Computed values

Crystal & Symmetry & Method & Result \\
\hline
Rb2Pa(BO3)2 & R-3m & r²SCAN & B 2p electron count per atom (filled states) 1.0; VBM-referenced center of mass of the occupied B 2p partial DOS -7.46 eV; O 2p electron count per atom (filled states) 4.8; VBM-referenced center of mass of the occupied O 2p partial DOS -5.86 eV \\
B4 Hf1 Mg1 & Immm & r²SCAN & reflectance trough wavelength 540 nm; R at the reflectance dip 41 % \\
Sc2AuZn2 & Cm & r²SCAN & abs. cross section per particle volume (small sphere in water, 400–700 nm) 21 μm²/μm³; abs. cross section per particle volume (small sphere in water, 700–1350 nm) 5.0 μm²/μm³ \\
AgNiP4O12 & C2/c & r2SCAN+U & average Ag Bader charge 1.23 e; average Ni Bader charge 1.48 e; average P Bader charge 3.88 e; average O Bader charge -1.52 e \\
TlIBr4 & C2/c & HSE & calculated band-gap energy 1.77 eV \\
tetragonal Heusler Rh$_{2}$CoSb & - & r²SCAN & fractional change in magnetic moment per fractional change in volume 0.55; inverse volume compressibility 201 GPa \\
F1 Na5 O16 Pr4 Si4 & I$\bar{4}$ & r²SCAN & cell volume per atom 13.2 Å^3/atom \\
C$_{3}$H$_{3}$LiMnO$_{6}$ & P2$_{1}$3 & r2SCAN+U+rVV10 & formation energy -1.31 eV per atom \\
Ba4CuAu3 & Pmm2 & r²SCAN & cell volume per atom 33.5 Å^3/atom \\
Cu1 Rb1 Se3 Y1 & P2$_{1}$/m & r2SCAN+rVV10 & average atomic basin volume of rubidium from Bader analysis 27.5 Å3; average atomic basin volume of yttrium from Bader analysis 14.9 Å3; average atomic basin volume of copper from Bader analysis 13.8 Å3; average atomic basin volume of selenium from Bader analysis 35.9 Å3 \\
C1 Si1 V3 & Cmcm & r²SCAN & interband imaginary permittivity ε″ at 3 eV 14; interband imaginary permittivity ε″ at 5 eV 11 \\
Bi2 La1 Rh3 & P2$_{1}$/m & r²SCAN & interband imaginary permittivity ε″ at 3 eV 13; interband imaginary permittivity ε″ at 5 eV 9.1 \\
Ir1 Sc1 Sn2 & Cmcm & r²SCAN & shear modulus 39.5 GPa; tensile modulus 107 GPa; transverse contraction ratio 0.35; density ρ 9.65 g/cc; inverse volume compressibility 121 GPa; elastic anisotropy index Aᵁ 1.2 \\
Cd1 Hg3 S4 & Pmn2$_{1}$ & r2SCAN+rVV10 & bulk-to-shear modulus ratio 4.46; longitudinal acoustic velocity 3.42 km/s; transverse speed of sound 1.42 km/s; average sound speed v$_{avg}$ 1.61 km/s; Debye temperature θ$_{D}$ 163 K; κ$_{min}$ 0.40 W m-1 K-1 \\
La4 Sr1 Te5 & I4/mmm & r2SCAN+rVV10 & abs. cross section per particle volume (small sphere in water, 400–700 nm) 14 μm²/μm³; abs. cross section per particle volume (small sphere in water, 700–1350 nm) 25 μm²/μm³ \\
Li$_{2}$CrO$_{4}$·2H$_{2}$O & P2$_{1}$2$_{1}$2$_{1}$ & r²SCAN & electron effective mass 11.00 m₀ \\
Al1 Sb1 Te3 & P2$_{1}$/m & r2SCAN+rVV10 & E$_{hull}$ 113 meV per atom; E$_{coh}$ 3.02 eV per atom; density ρ 4.98 g/cc; E$_{form}$ (SOC) -0.206 eV per atom \\
Mg3 Pd5 & Cmmm & r²SCAN & interband imaginary permittivity ε″ at 0.5 eV 50; interband imaginary permittivity ε″ at 0.75 eV 20; interband imaginary permittivity ε″ at 1 eV 18; interband imaginary permittivity ε″ at 1.25 eV 21; interband imaginary permittivity ε″ at 1.5 eV 24; interband imaginary permittivity ε″ at 2 eV 19 \\
YCuZnGe2 & I-4m2 & r²SCAN & lightness in the CIE L*a*b* color space 76; CIE a* 0.00; b* value -1; C* 1 \\
Be1 F6 Nd1 Rb1 & P2$_{1}$/m & r²SCAN & conduction-band effective mass at 6° from [101] 0.73 m₀; electron effective mass m$_{e}$* along the b direction 0.81 m₀; conduction-band effective mass at 13° from [10$\bar{1}$] 0.99 m₀ \\
Mo3Al4Ge2 & C2 & r²SCAN & abs. cross section per particle volume (small sphere in water, 400–700 nm) 8.9 μm²/μm³; abs. cross section per particle volume (small sphere in water, 700–1350 nm) 4.9 μm²/μm³ \\
Be1 Cs2 Hf1 S4 & Fddd & r2SCAN+rVV10 & electron effective mass 0.90 m₀ \\
ThSe$_{3}$ (thorium triselenide) & P2$_{1}$/m & r2SCAN+rVV10 & average atomic basin volume of thorium from Bader analysis 21.1 Å3; average atomic basin volume of selenium from Bader analysis 31.7 Å3 \\
SrNiH4 & Cmcm & r²SCAN & net spin moment 0.00 μB/atom \\
Cd1 O2 Zn1 & P3m1 & r²SCAN & hole effective mass in the ab plane 2.0 m₀; m$_{h}$* along c 2.6 m₀ \\
SrIrInGa & R3m & r²SCAN & DOS at the Fermi level 0.35 per eV per atom \\
KCrSeS & R3m & r²SCAN & formation energy -1.19 eV per atom \\
AgRhF6 & P-1 & HSE & maximum magnitude of the atomic-sphere moment μ(Rh) 0.63 μ_B; maximum magnitude of the atomic-sphere moment μ(Ag) 0.62 μ_B; maximum magnitude of the atomic-sphere moment μ(F) 0.10 μ_B \\
Cu1 Hf1 Sn1 Zn1 & Pmmm & r²SCAN & abs. cross section per particle volume (small sphere in water, 400–700 nm) 13 μm²/μm³; abs. cross section per particle volume (small sphere in water, 700–1350 nm) 6.4 μm²/μm³ \\
Cu1 Sb1 Sr1 & P$\bar{6}$m2 & r2SCAN+rVV10 & worst-axis resistivity scaling figure of merit ρ$_{0}$ × λ 79.3 ×10⁻¹⁶ Ω m² \\
As1 Cu4 P3 Sr2 & P$\bar{4}$m2 & r²SCAN & ε′(633 nm) 2.4; ε″(633 nm) 4.1 \\
Al1 Ga3 La3 & C2/m & r²SCAN & V$_{zz}$(Al) 0.38 ×10²¹ V/m²; η$_{Q}$(Al) 0.49; modulus of the aluminum nuclear quadrupole coupling e²Qq/h 1.33 MHz; highest NQR transition frequency for Al 0.384 MHz \\